Computed values

LAK on r²SCAN geometries predicts that a Zn atom (bonded to 5 O; 3.22 Å from the defect) at interstitial H (charge -1; as H on metal; nearest metals In at 2.1 Å, In at 2.1 Å, Zn at 2.7 Å, Ga at 2.7 Å and In at 2.7 Å) in amorphous InGaZnO4 (remark: such values missed their lab check; a learned potential made the glass; usually not the lowest form at this charge) has a quadrupole coupling C_Q of ⁶⁷Zn of 16.9 MHz.